Simulation summary

Crystal  Symmetry  System  Method  Remark  Result
Ga7AlAs8 (gallium aluminum arsenide)  #216  Zn substituting for Al, ordered alloy  HSE06  not checked against measurements  maximum stable charge state 0.00 e; lowest stable charge state q -1 e
α-AlF3  R-3c  interstitial Ar  HSE06  a lower state may be missing; the carriers may be the host's own; a charge may not be stable; a further charge may be stable; this method missed its lab check  maximum stable charge state 1 e
Ga3AlP4 (gallium aluminum phosphide)  #215  S substituting for P, ordered alloy  r2SCAN with HSE06 band edges  a further charge may be stable; this method missed its lab check  maximum stable charge state 1 e; lowest stable charge state q 0.00 e
Al7BN8  Cm  Pt on Al's site, an ordered alloy, on the 4b site with 4 N neighbours at a mean 1.90 Å  HSE06  a further charge may be stable  maximum stable charge state 3 e; lowest stable charge state q -3 e
rhombohedral LaAlO3  R-3c  C on La's site  DD-RSH-CAM  this method missed its lab check  maximum stable charge state 1 e
Zn4SeS3  #215  Li interstitial, ordered alloy  DD-RSH-CAM  a lower state may be missing; this method missed its lab check  maximum stable charge state 1 e; lowest stable charge state q 0.00 e
rhombohedral Bi2Se3  R-3m  interstitial Zn  HSE06  a further charge may be stable; a lower state may be missing; this method missed its lab check  maximum stable charge state 2 e; lowest stable charge state q 0.00 e
BiSbTe3  #10  Re substituting for Bi, ordered alloy  HSE06  this method missed its lab check  maximum stable charge state 1 e; lowest stable charge state q 0.00 e
MgZnSe2 (magnesium zinc selenide)  #115  Pt substituting for Mg, ordered alloy  r2SCAN+rVV10 with HSE06 band edges  a charge may not be stable  maximum stable charge state 2 e
MgZn7Se8 (magnesium zinc selenide)  #216  Er substituting for Zn, ordered alloy, Wyckoff position 4b, coordinated by 4 Se at an average distance of 2.47 Å  r2SCAN with HSE06 band edges  this method missed its lab check  maximum stable charge state 1 e; lowest stable charge state q 0.00 e
Si2CN4 (silicon carbodiimide nitride)  #41  Co substituting for C  r2SCAN with HSE06 band edges  this method missed its lab check  maximum stable charge state 1 e
ScAl7N8  Cm  interstitial Si, an ordered alloy  r2SCAN with HSE06 band edges  a lower state may be missing; the guest may have taken a host atom's site; a further charge may be stable  maximum stable charge state 4 e